First-principles data

BaCa2O3 [Immm] | MACE-MPA-0 (machine-learned potential) | heat of formation: -2.8 eV atom⁻¹